Compound; Space group; Case; Functional; Remark; Result
La2SnTe; C2/c; -; r2SCAN+rVV10; -; bulk modulus K 52 GPa
breyite (CaSiO3); P-1; -; GW (G0W0@r2SCAN); -; theoretical band gap 8.04 eV
Tl2Cu2Hf3Se8; C2/m; -; DFT-HSE06; -; "theoretical Eg^dir 1.41 eV; theoretical fundamental gap including spin–orbit effects 1.25 eV"
AgAuSe4; P21/m; -; DFT-r2SCAN; -; high-frequency dielectric constant ε∞ (r2SCAN) 12.77
BeIn2GeN4; Pmn21; -; r2SCAN+rVV10; -; ΔEf -0.40 eV atom⁻¹
TbThC; R3m; -; r2SCAN+D4; "4f moments left out; the magnetic order is undecided"; "largest local moment 0.09 μ_B; magnetisation μ0M 0.13 T; absolute value of the spin polarization at EF 3 %"
ThTiO4; I41/a; (110) surface; r2SCAN+rVV10; -; surface formation energy 1.49 J/m2
YGeO; P4/nmm; -; DFT-r2SCAN; -; theoretical band gap 0.00 eV